Computed values

Compound	Space group	Method	Bulk elastic modulus [GPa]
In2GaAlS6	C2/c, #15	r2SCAN meta-GGA	35
CaAu2F8	P4/mcc	r2SCAN meta-GGA	22